Crystal; Symmetry; System; Theory; Remark; Result
rhombohedral CSi7; R3, No. 146; -; GGA-PBE; doubtful; density of states within about 0.2 eV of the Fermi level 0.127 states/eV per atom
rhombohedral CoCu; R-3m, No. 166; -; PW91; -; "density of states within about 0.2 eV of the Fermi level 0.929 states/eV per atom; mean Fermi velocity 3.541 10⁵ m/s; spin polarisation near the Fermi level -62.93 %; largest spin moment on one atom 1.559 μB"
trigonal Hf2SSe2Te; P3m1, No. 156; under biaxial strain of +2.4% in the (0001) plane, other dimensions fixed; DFT-LDA; -; density of states within about 0.2 eV of the Fermi level 0.152 states/eV per atom
monoclinic CrFeB8; P2/m, No. 10; -; GGA-PBE; -; density of states within about 0.2 eV of the Fermi level 0.179 states/eV per atom